Calculated properties

Compound; Space group; System; observed; Method; Remark; Surface energy γ [J m⁻²]
CoNiGeSi; #4; (100) face, 4.6 Å film; -; r2SCAN; doubtful: it includes the strain energy of another functional's geometry; 1.22
rock-salt tin(II) selenide; #225; (110) face, 18.9 Å film; -; r²SCAN+rVV10; doubtful: it includes the strain energy of another functional's geometry; 0.48
rock-salt HfC; Fm-3m; (110) surface, 9.9 Å film; HfC (phase not stated): mean surface energy 1.825 J/m² (1773 K, multiphase equilibrium); PBE; -; 3.56
pyrite-type ruthenium disulphide; #205; (001) face, 5.6 Å film; -; PBEsol; -; 1.38
AgCu2Sn; P21/m; (010) surface, 8.7 Å film; -; PBE+D3(BJ); doubtful: it includes the strain energy of another functional's geometry; 1.25
Cu4Al3; #166; (11-20) face, 4.0 Å film; -; r2SCAN; doubtful: it includes the strain energy of another functional's geometry; 1.36
MgCdZn2S4; #156; (11-20) face, 3.9 Å film; -; revPBE; doubtful: it includes the strain energy of another functional's geometry; 0.32
fluorite-type CoSi2; Fm-3m; (111) surface, 6.1 Å film; -; PBEsol; doubtful: it includes the strain energy of another functional's geometry; 1.67
PdAu; #10; (001) face, 18.4 Å film; -; PBEsol; -; 1.35
FeAsCl; Pmn21; (010) surface, 22.9 Å film; -; r2SCAN; doubtful: it includes the strain energy of another functional's geometry; 1.76
bismuth(III) phosphate; #63; (001) face, 10.8 Å film; -; LDA; -; 0.49
InAlPAs; R3m; (11-20) surface, 4.1 Å film; -; RPBE; doubtful: it includes the strain energy of another functional's geometry; 0.36
B20 cobalt monosilicide; #198; (001) face, 8.8 Å film; -; PBEsol; -; 2.25
mercuric telluride; #216; (110) face, 9.2 Å film; -; PBEsol; -; 0.18
ordered Sn0.5Si0.5O2; #113; (100) face, 9.1 Å film; -; PBE+D3(BJ); doubtful: it includes the strain energy of another functional's geometry; 1.18
CoGa3; #136; (100) face, 15.7 Å film; -; LDA; doubtful: it includes the strain energy of another functional's geometry; 1.84
Co2NiSi6; Immm; (100) surface, 7.6 Å film; -; PET-MAD-S 1.6 (machine-learned potential); -; 1.75
lanthanum yttrium oxide; #164; (11-20) face, 5.6 Å film; -; MACE-MPA-0 (machine-learned potential); doubtful: the cell's symmetry or starting geometry may have kept it from a lower structure; 1.19
ordered Mg0.5Zn0.5Te; #160; (11-20) face, 6.6 Å film; -; PBEsol; -; 0.35
Al; Fm-3m; (111) surface, 16.2 Å film; Al (fcc, Fm-3m): mean surface energy 1.1 J/m²; PBE; -; 0.89
CdBiS2Cl; #62; (001) face, 6.3 Å film; -; SevenNet-0 (machine-learned potential); -; 0.31
zinc-blende gallium(III) phosphide; #216; (110) face, 11.5 Å film; surface energy 1.9 J/m² (zinc-blende, (110) face); PW91; -; 0.75
In3PAs2; #156; (11-20) face, 6.5 Å film; -; PET-MAD-S 1.6 (machine-learned potential); -; 0.66
K2PtS2; Immm; (010) surface, 10.3 Å film; -; RPBE; doubtful: it includes the strain energy of another functional's geometry; 0.45